| Crystal | Symmetry | System | Method | Remark | Result |
|---|---|---|---|---|---|
| MgScAu2 | Fm-3m, cubic | - | r²SCAN | - | D(E) averaged from about 0.4 eV below to about 0.4 eV above E_F 0.493 states/eV per atom |
| ScCu2Zn10 | P-1 | neutral Zn vacancy (12-fold site), 26-atom cell, from the pure elements | HSE06 | doubtful: it includes the strain energy of another functional's geometry | E_f 1.01 eV |